First-principles data

GeSiCSn (P3m1), (11-20) surface, 7.4 Å film / PET-OMAD-S (machine-learned potential) / surface energy per unit area 1.00 J m⁻²
zinc dichloride(100) (#33), 6.4 Å thick layer / DFT (PBEsol) / surface energy per unit area 0.13 J m⁻²
WMoSi4(010) (#65), 11.7 Å thick layer / MACE-MPA-0 (machine-learned potential) / surface energy per unit area 2.25 J m⁻²
Al2CuRu(110) (#123), 4.3 Å thick layer / DFT (PBEsol) / surface energy per unit area 1.92 J m⁻²
VNbBi2O8(100) (#119), 7.4 Å thick layer / PET-MAD-S 1.6+D3(BJ) (machine-learned potential) / surface energy per unit area 0.50 J m⁻²
CuAu-type PtNi(110), 3.8 Å thick layer / DFT (PBE) / surface energy per unit area 2.03 J m⁻²
zincblende cadmium(II) oxide(110), 10.7 Å thick layer / r²SCAN+D3(BJ) (remark: doubtful: it includes the strain energy of another functional's geometry) / surface energy per unit area 1.06 J m⁻² [experimental value: CdO (Fm-3m): mean surface energy 0.5 J/m² (rough surface enthalpy from heat of dissolution of powder, heat of solution calorimetry)]
Zn4CdSTe4(100) (#44), 8.7 Å thick layer / Stillinger-Weber (force field) / surface energy per unit area 0.75 J m⁻²
matlockite-type SrFBr(100) (#129), 4.2 Å thick layer / PET-OMat-S (machine-learned potential) / surface energy per unit area 0.17 J m⁻²
Zn5SeTe4(11-20) (#160), 8.5 Å thick layer / WC (remark: doubtful: it includes the strain energy of another functional's geometry) / surface energy per unit area 0.34 J m⁻²
NaCl-type scandium monobismuthide(001), 15.0 Å thick layer / SevenNet-0 (machine-learned potential) / surface energy per unit area 0.50 J m⁻²
zinc-blende GaAs (F-43m), (110) surface, 4.1 Å film / DFT (PBEsol) (remark: doubtful: it includes the strain energy of another functional's geometry) / surface energy per unit area 0.59 J m⁻² [experimental value: surface energy 0.86 J/m² (zinc-blende, (110) face)]
W2NbTaSi8(010) (#35), 12.0 Å thick layer / PET-OMat-S (machine-learned potential) / surface energy per unit area 2.03 J m⁻²
elemental iron(111) (#225), 3.9 Å thick layer / DFT (r2SCAN) (remark: doubtful: it includes the strain energy of another functional's geometry) / surface energy per unit area 2.76 J m⁻² [experimental value: Fe (Im-3m): mean surface energy 2.17 J/m²]
stannic oxide(0001) (#152), 12.8 Å thick layer / DFT (PBE) / surface energy per unit area 0.32 J m⁻²
wurtzite aluminium nitride(10-10), 10.8 Å thick layer / SCAN (remark: doubtful: it includes the strain energy of another functional's geometry) / surface energy per unit area 2.36 J m⁻²